{"formula": "OH-terminated amorphous HfO2 (6.7 OH nm⁻²)", "case": "surface Hf atom (bonded to 6 O, and to N of the adsorbate; 3.2 Å below the adsorbate-free surface's top heavy atom) beside intact adsorbed tBuNH2, coverage = 0.84/nm2", "xc": "HSE06 ΔSCF on r2SCAN+rVV10 geometries", "remark": "its lab check passed, but had no case like this; one small patch, and a learned potential made the glass; less sure for a transition metal in a compound", "Hf 4f7/2 core-level shift with respect to the substrate line [eV]": 0.22}